Simulation summary

crystal & space group & system & method & result & measured \\
\hline
Ba2HfTaO6 & P-3m1 & - & DFT (r2SCAN) & shear modulus of elasticity 105 GPa; E-modulus 264 GPa & - \\
Cs$_{3}$K(TeO$_{3}$)$_{2}$ & P321 & - & r2SCAN+rVV10 & vertical energy gap from the conduction band edge to the next band up 1.10 eV; closest approach in energy of the top valence band to the next lower band around the VBM 0.02 eV; effective hole mass m$_{h}$* along the direction of smallest mass 1.62 m0; largest principal effective mass of holes 4.26 m0; magnitude of the exchange splitting of the valence band edge 0.00 eV; vertical energy spacing from the valence band edge to the next band below 0.25 eV & - \\
K$_{3}$Na$_{5}$Ba$_{4}$O$_{8}$ & P-3m1 & - & hybrid DFT (HSE06) & computed energy band gap 3.71 eV & - \\
BaSrMgMoO$_{6}$ (110) surface & F-43m & - & DFT (r2SCAN) & specific surface energy 1.11 J/m^2 & - \\
thallium metaniobate (TlNbO$_{3}$) & P2$_{1}$/c & (100) surface, against: water & r2SCAN+rVV10 & semi-local DFT ionization potential (IP) 5.20 eV; EA (semi-local DFT) 2.38 eV & - \\
Zr2GeSiSe2 & P-4m2 & - & DFT (r2SCAN) & net spin moment 0.00 μB/atom & - \\
3C-carborundum & - & - & r2SCAN+rVV10 & bulk modulus B$_{0}$ 229 GPa & bulk modulus = 227 GPa (3C, Raman) \\
Nb$_{5}$Tl$_{2}$Te$_{2}$ & P4/nmm & - & DFT (PBEsol) & atomic volume 22.1 Å^3/atom & - \\
Mo$_{2}$SeS$_{3}$ (11-20) surface & P3m1 & - & r2SCAN+rVV10 & specific surface energy 2.04 J/m^2 & - \\
Tl2Ta4O11 & C2/c & - & hybrid DFT (HSE06) & E$_{f}$ -2.56 eV/atom & - \\
ZnAlMoO$_{4}$ & R3m & - & DFT (r2SCAN) & high-frequency dielectric constant ε$_{∞}$ (r2SCAN) 4.90 & - \\
FeRuSi$_{2}$ & Fm-3m & - & DFT (r2SCAN) & atomic volume 11.4 Å^3/atom & - \\
RbZr$_{2}$N$_{3}$ & I4/mmm & - & DFT (r2SCAN) & computed energy band gap 1.44 eV & - \\
Sn$_{5}$O$_{6}$ & P-1 & ion: O, by: vacancy, directions: 1 & a search for hops corrected in HSE06 (with a learned potential, which alone relaxed some or all structures) & O vacancy migration barrier along the lowest-energy path (HSE06) 0.18 eV & - \\
SrCaCuO$_{2}$I$_{2}$ & P4nc & - & r2SCAN+U+rVV10 & computed smallest direct band-gap energy E$_{g}$,dir 1.07 eV & - \\
Na28Li4Cu & P4mm & no spin & DFT (r2SCAN) & E$_{f}$ 0.05 eV/atom & - \\
Mg$_{3}$ZnSe$_{4}$ & P-43m & H interstitial defect & r2SCAN+rVV10, against HSE06's band edges & depth of the deepest CTL from the closest band edge 1.36 eV; donor ionization energy 1.36 eV; acceptor ionization energy 1.88 eV; E$_{f}$(H_i⁺, E$_{F}$ = E$_{VBM}$) 0.21 eV & - \\
Li$_{3}$La(CN$_{2}$)$_{3}$ & R3c & - & DFT (r2SCAN) & D$_{calc}$ 2.66 g/cc; E$_{compound}$ − E$_{competing}$ phases 102 meV/atom; cohesive energy per atom 5.37 eV/atom & - \\
Si(HPO4)2 & P1 & - & r2SCAN+rVV10 & net spin moment 0.00 μB/atom & - \\
Sc3Zr3In2 & R-3m & - & DFT (r2SCAN) & E$_{f}$ -0.30 eV/atom & - \\
Ti7Rh10Ga3 & P4/mmm & - & DFT (r2SCAN) & largest local moment 0.36 Bohr magnetons; net magnetization 0.00 T; abs((N_↑ − N_↓)/(N_↑ + N_↓)) at E$_{F}$ 0.00 %; magnetic energy difference ΔE = E$_{other}$ − E$_{FM}$ (lowest-energy other order) -5 meV per magnetic atom & - \\
ThCN & C2/m & neutral missing N atom, under nitrogen-rich conditions & DFT (r2SCAN) & formation energy E$_{f}$ 3.52 eV & - \\
SrCuPdAlS$_{4}$ & I-4 & - & hybrid DFT (HSE06) & atomic volume 19.9 Å^3/atom & - \\
Ba$_{2}$ScSbO$_{3}$ & P4/nmm & - & r2SCAN+rVV10 & E$_{f}$ -2.80 eV/atom & - \\